When a C atom (in C5H7O2; bonded to H and 2 C) of reacted acetylacetone (enol) (split into C5H7O2 (on Y) and H (on O)) on fluorinated bixbyite Y2O3(111), with 3.1 bridging F per nm² (coverage 0.52 per nm²) is calculated with PBEsol ΔSCF on r2SCAN+rVV10 geometries (remark: not checked against measurements; other products may be lower), the BE(C 1s) − BE(C 1s of C bonded to H and 2 C in Hacac gas) is -1.06 eV.